DFT results

Compound & Symmetry & Case & Method & Remark & Result \\
\hline
Pd$_{13}$Se$_{2}$ & P$\bar{1}$, No. 2 & (010) surface plane & r2SCAN & - & E$_{surf}$ 1.1 J m-2 \\
CuCd$_{2}$AlTe$_{4}$ & I$\bar{4}$2m, No. 121 & (001) surface plane & r²SCAN+rVV10 & - & E$_{surf}$ 0.5 J m-2 \\
AgS2 & P21/c & - & HSE06 & - & theoretical lowest direct bandgap 2.15 eV \\
Y$_{3}$Ge$_{5}$ & Fdd2, No. 43 & - & r2SCAN & with most of the surface rearranged & elongation of the Wulff polyhedron 1.03; flatness of the crystal's equilibrium form 1.02; area fraction of the dominant facet family in the Wulff shape 28 %; ⟨γ⟩_Wulff 0.88 J m-2; formation energy of a 5-nanometer particle -0.624 eV/atom; Wulff shape sphericity Ψ 0.94 \\
Zr$_{2}$CN & R$\bar{3}$m, No. 166 & - & r²SCAN+rVV10 & - & E$_{form}$ -1.6 eV/atom \\
ordered NiIn$_{0.2}$Al$_{0.8}$ & P4/mmm, No. 123 & (001) surface plane, non-spin-polarized & r2SCAN & - & work function Φ 4.0 eV \\
CaLaCrTiO6 & Pc & - & HSE06 & - & theoretical lowest direct bandgap 3.85 eV \\
Sr$_{7}$HfN$_{6}$ & Pbcn, No. 60 & - & HSE06 & - & theoretical E$_{g}$ 2.0 eV \\
ZrCuSn$_{2}$ & P4/nmm, No. 129 & (102) surface plane & r2SCAN & - & work function Φ 4.5 eV \\
Rb$_{3}$Au$_{3}$Bi$_{2}$ & R$\bar{3}$m, No. 166 & - & r²SCAN+rVV10 & - & theoretical E$_{g}$ 1.1 eV \\
LiPdPt$_{6}$ & Fm$\bar{3}$m, No. 225 & - & r2SCAN & - & bulk modulus B$_{0}$ 230 GPa \\
BaMg$_{3}$In$_{9}$ & C2/m, No. 12 & - & r2SCAN & - & E$_{form}$ -0.2 eV/atom \\
Nb$_{4}$SnC$_{3}$ & P6$_{3}$/mmc, No. 194 & - & PBEsol & - & magnetic moment 0.0 μ_B/atom \\
C$_{2}$F$_{4}$ (tetrafluoroethylene) & P2$_{1}$/c, No. 14 & H$_{\mathrm{i}}$ & the study of a defect (r²SCAN+rVV10, against HSE06's band edges) & - & defect formation enthalpy at mid-gap E$_{F}$ under the growth conditions most favourable to the defect 0.18 eV \\
TaBSe & R-3m & (0001) surface & r²SCAN+rVV10 & - & E$_{surf}$ 0.2 J m-2 \\
NaInTe$_{2}$ & I4/mcm, No. 140 & - & DD-r²SCANH with spin-orbit coupling & - & theoretical E$_{g}$ 1.5 eV \\